Computed values

r²SCAN with spin–orbit coupling predicts that electron transport in monoclinic BiLaBa₂O₆ [C2/m, no. 12] has a maximum power factor per unit relaxation time (PF/τ) at 300 K of 6.1 ×10¹⁰ W/(m K² s), a maximum power factor per unit relaxation time (PF/τ) at 600 K of 19 ×10¹⁰ W/(m K² s) and a maximum power factor per unit relaxation time (PF/τ) at 900 K of 33 ×10¹⁰ W/(m K² s).

r²SCAN predicts that monoclinic ScSeS [C2/m, no. 12] has a centroid of the Sc-projected phonon DOS of 200 1/cm, a centroid of the Se-projected phonon DOS of 138 1/cm and a centroid of the S-projected phonon DOS of 233 1/cm.

r²SCAN gives hexagonal MoRh₂Ba₃O₉ [P6₃/mmc, no. 194] a highest infrared-active longitudinal optical mode frequency of 723 1/cm.

r²SCAN+rVV10 gives monoclinic SnCaSr₂Se₄ [P2/m, no. 10] an rms vibrational amplitude of Sr in the a direction at 298 K of 0.104 Å, a square root of the b-axis mean-square displacement of Sr at 298 K of 0.095 Å, a u_rms of Sr along c at 298 K of 0.099 Å, an rms vibrational amplitude of Ca in the a direction at 298 K of 0.101 Å, a square root of the b-axis mean-square displacement of Ca at 298 K of 0.102 Å and a u_rms of Ca along c at 298 K of 0.106 Å.

r²SCAN+U gives orthorhombic MnDyO₃ an rms vibrational amplitude of O in the a direction at 298 K of 0.077 Å, a square root of the b-axis mean-square displacement of O at 298 K of 0.075 Å and a u_rms of O along c at 298 K of 0.073 Å.

HSE06 with spin–orbit coupling gives electron transport in orthorhombic TaAlMg₂N₄ [Pmn2₁, no. 31] a S (300 K, doping 1e+18 cm⁻³) of -485 uV/K, a S (300 K, doping 1e+19 cm⁻³) of -290 uV/K, a S (300 K, doping 1e+20 cm⁻³) of -127 uV/K and a S (300 K, doping 1e+21 cm⁻³) of -51 uV/K.

r²SCAN with spin–orbit coupling gives holes in NaSbF6 [Fm-3m] (remark: The holes are so heavy that they may hop rather than move in bands, which the calculation assumes) a S (300 K, doping 1e+18 cm⁻³) of 842 uV/K, a S (300 K, doping 1e+19 cm⁻³) of 644 uV/K, a S (300 K, doping 1e+20 cm⁻³) of 445 uV/K and a S (300 K, doping 1e+21 cm⁻³) of 246 uV/K.

r²SCAN gives triclinic SrBiO₅As [P1̄, no. 2] (at 600 K) a force from third-order IFCs as % of that from second-order IFCs at classical thermal displacements of 22, a Γ_4ph as a percentage of Γ_total for heat-carrying phonons of 15 and a percentage contribution of tunneling to thermal conductivity of 23.

r²SCAN+U gives Sr3CrTi2O9 [C2/m] (remark: without LO-TO splitting) an ω_max(Γ) of 830 1/cm.

r²SCAN+rVV10 predicts that tetragonal InTlSe₂ [I4/mcm, no. 140] has a centroid of the Tl-projected phonon DOS of 40 1/cm, a centroid of the In-projected phonon DOS of 122 1/cm and a centroid of the Se-projected phonon DOS of 127 1/cm.

r²SCAN+rVV10 gives CaLa2Se4 [P2/m] a lattice vibrational free energy at 50 K of 22 meV/atom, a lattice vibrational free energy at 100 K of 17 meV/atom, a lattice vibrational free energy at 200 K of -8 meV/atom, a lattice vibrational free energy at 298 K of -44 meV/atom, a lattice vibrational free energy at 600 K of -198 meV/atom and a lattice vibrational free energy at 1000 K of -463 meV/atom.

r²SCAN with spin–orbit coupling predicts that defect chalcopyrite Ga₂CdTe₄ [I4̄, no. 82] has an equilibrium electron-hole pair density of the undoped crystal at 900 K of 1.5e+16 per cm³.

HSE06 with spin–orbit coupling gives holes in Zn3O(SO4)2 [P21/m] a S (900 K, doping 1e+18 cm⁻³) of 746 uV/K, a S (900 K, doping 1e+19 cm⁻³) of 548 uV/K, a S (900 K, doping 1e+20 cm⁻³) of 350 uV/K and a S (900 K, doping 1e+21 cm⁻³) of 158 uV/K.

r²SCAN with spin–orbit coupling gives electrons in Zn4P6ON12 [I-43m] a maximum power factor per unit relaxation time (PF/τ) at 300 K of 9.6 ×10¹⁰ W/(m K² s), a maximum power factor per unit relaxation time (PF/τ) at 600 K of 16 ×10¹⁰ W/(m K² s) and a maximum power factor per unit relaxation time (PF/τ) at 900 K of 17 ×10¹⁰ W/(m K² s).

r²SCAN with spin–orbit coupling predicts that electrons in AgCdInSe3 [Cm] (remark: The undoped crystal's own electrons and holes change the coefficient by 10 μV/K or more up to 10¹⁸ per cm³ at 600 K and up to 10¹⁹ at 900 K, and the second set's often at heavier doping and lower temperature too. Those values hang on the gap, and on giving electrons and holes the same relaxation time. r2SCAN usually makes a gap too narrow. HSE06 gives these bands a gap of 0.71 eV) has a maximum power factor per unit relaxation time (PF/τ) at 300 K of 0.93 ×10¹⁰ W/(m K² s), a maximum power factor per unit relaxation time (PF/τ) at 600 K of 2.6 ×10¹⁰ W/(m K² s) and a maximum power factor per unit relaxation time (PF/τ) at 900 K of 4.9 ×10¹⁰ W/(m K² s).

r²SCAN predicts that La3NS3 [Pnma] has a formation energy from the elements of -2.34 eV/atom.

r²SCAN gives AlF3 [P4/nmm] a wavenumber of the most intense infrared band of 316 1/cm, an integrated IR intensity (strongest peak) of 267 km/mol, a sum of infrared (IR) band intensities of 1464 km/mol and a highest infrared-active longitudinal optical mode frequency of 822 1/cm.

HSE06 with spin–orbit coupling gives holes in the valence band of triclinic NaSn(C₂O₄)F·H₂O [P1̄, no. 2] a S (300 K, doping 1e+18 cm⁻³) of 616 uV/K, a S (300 K, doping 1e+19 cm⁻³) of 418 uV/K, a S (300 K, doping 1e+20 cm⁻³) of 226 uV/K and a S (300 K, doping 1e+21 cm⁻³) of 63 uV/K.

r²SCAN predicts that tetragonal Al₆AuPtLa₂ [P4mm, no. 99] has a Fermi-surface rms of the electron group velocity of 0.55 ×10⁶ m/s, a logarithmic moment ω_ln of the Eliashberg function of 16 meV, a ħω̄_2 of 22 meV, a product λ⟨ω²⟩ of electron-phonon coupling strength and mean-square phonon energy of 200 meV², a λ-weighted median phonon energy of 13 meV and an energy of the highest-frequency phonon mode of 43 meV.

r²SCAN with spin–orbit coupling predicts that holes in the valence band of monoclinic HgAgSbSe₂ [P2₁/m, no. 11] (remark: The undoped crystal's own electrons and holes change the coefficient by 10 μV/K or more up to 10¹⁸ per cm³ at 300 K, up to 10¹⁹ at 600 K and up to 10²⁰ at 900 K, and the second set's often at heavier doping and lower temperature too. Those values, of which some even have their sign reversed, hang on the gap, and on giving electrons and holes the same relaxation time. r2SCAN usually makes a gap too narrow. HSE06 gives these bands a gap of 0.33 eV) has a S (300 K, doping 1e+18 cm⁻³) of 337 uV/K, a S (300 K, doping 1e+19 cm⁻³) of 195 uV/K, a S (300 K, doping 1e+20 cm⁻³) of 103 uV/K and a S (300 K, doping 1e+21 cm⁻³) of 51 uV/K.

r²SCAN predicts that monoclinic TaLa₂LiO₆ [P2₁/c, no. 14] has an rms vibrational amplitude of Ta in the a direction at 298 K of 0.066 Å, a square root of the b-axis mean-square displacement of Ta at 298 K of 0.068 Å, a u_rms of Ta along c at 298 K of 0.065 Å, an rms vibrational amplitude of O in the a direction at 298 K of 0.090 Å, a square root of the b-axis mean-square displacement of O at 298 K of 0.092 Å and a u_rms of O along c at 298 K of 0.090 Å.

HSE06 with spin–orbit coupling gives tetragonal AlCuOSe [P4/nmm, no. 129] an intrinsic S_aa(300 K) of 67 uV/K, an intrinsic S_aa(600 K) of 77 uV/K, an intrinsic S_aa(900 K) of 72 uV/K, an intrinsic Seebeck coefficient along the c axis at 300 K of -12 uV/K, an intrinsic Seebeck coefficient along the c axis at 600 K of -19 uV/K and an intrinsic Seebeck coefficient along the c axis at 900 K of -15 uV/K.

r²SCAN with spin–orbit coupling predicts that electrons in BaLaAgO3 [P21/m] has a maximum S²σ/τ at 300 K for abs(S) ≥ 100 μV/K of 6.6 ×10¹⁰ W/(m K² s).

HSE06 with spin–orbit coupling predicts that rhombohedral AgSbTe₂ [R3̄m, no. 166] has an intrinsic electrical conductivity divided by the relaxation time at 300 K of 55 ×10¹⁸ per Ω m s, an intrinsic electrical conductivity divided by the relaxation time at 600 K of 70 ×10¹⁸ per Ω m s and an intrinsic electrical conductivity divided by the relaxation time at 900 K of 89 ×10¹⁸ per Ω m s.

r²SCAN predicts that monoclinic Ba₂BiCmO₆ [P2₁/c, no. 14] has a root-mean-square displacement of Ba along one axis at 0 K of 0.039 Å, a root-mean-square displacement of Bi along one axis at 0 K of 0.026 Å, a root-mean-square displacement of Cm along one axis at 0 K of 0.027 Å and a root-mean-square displacement of O along one axis at 0 K of 0.067 Å.

r²SCAN gives monoclinic InCuBaF₇ [C2/c, no. 15] an rms vibrational amplitude of Ba in the a direction at 298 K of 0.100 Å, a square root of the b-axis mean-square displacement of Ba at 298 K of 0.101 Å, a u_rms of Ba along c at 298 K of 0.107 Å, an rms vibrational amplitude of Cu in the a direction at 298 K of 0.089 Å, a square root of the b-axis mean-square displacement of Cu at 298 K of 0.089 Å and a u_rms of Cu along c at 298 K of 0.103 Å.

r²SCAN with spin–orbit coupling gives electron transport in orthorhombic Al₂Sr₃Ge₂ [Immm, no. 71] (remark: The undoped crystal's own electrons and holes change the coefficient by 10 μV/K or more up to 10²¹ per cm³ at 300 K, up to 10²¹ at 600 K and up to 10²¹ at 900 K, and the second set's often at heavier doping and lower temperature too. Those values hang on the overlap, and on giving electrons and holes the same relaxation time. r2SCAN can close a real gap. HSE06 gives these bands no gap) a S (900 K, doping 1e+18 cm⁻³) of -8 uV/K, a S (900 K, doping 1e+19 cm⁻³) of -8 uV/K, a S (900 K, doping 1e+20 cm⁻³) of -8 uV/K and a S (900 K, doping 1e+21 cm⁻³) of -6 uV/K.

r²SCAN+rVV10 and r²SCAN predicts that monoclinic As₂Se₂S [C2/m, no. 12] has an effective longitudinal optical phonon frequency of 23 meV.

r²SCAN+U predicts that monoclinic V₂Co₂MgO₈ [C2/m, no. 12] (at 300 K) has an upper cut-off frequency enclosing 50% of the integrated spectral thermal conductivity κ(ω) for 100 nm grains of 97 1/cm and an upper cut-off frequency enclosing 90% of the integrated spectral thermal conductivity κ(ω) for 100 nm grains of 285 1/cm.

r²SCAN gives hexagonal V₂N a u_rms of V along c at 298 K of 0.055 Å, a square root of the mean-square displacement (MSD) of V along an axis normal to c at 298 K of 0.055 Å, a u_rms of N along c at 298 K of 0.059 Å and a square root of the mean-square displacement (MSD) of N along an axis normal to c at 298 K of 0.057 Å.

r²SCAN+rVV10 gives LaY3Se6 [P21/m] a root-mean-square displacement of La along one axis at 298 K of 0.087 Å, a root-mean-square displacement of Y along one axis at 298 K of 0.092 Å and a root-mean-square displacement of Se along one axis at 298 K of 0.091 Å.

r²SCAN predicts that monoclinic La₂OS₂ [P2₁/c, no. 14] (at 300 K) has a lattice thermal conductivity along the a axis of 2.9 W/m·K, a b-direction phonon thermal conductivity k_ph of 3.6 W/m·K and a κ_lat (c axis) of 3.3 W/m·K.